Compound & Functional & Shortest distance across [Å] & Interface dipole [eV] \\
\hline
Fm-3m Ag(110) grown on P63/mmc MnTe(0001) & r2SCAN+rVV10 & 2.85 & -1.09 \\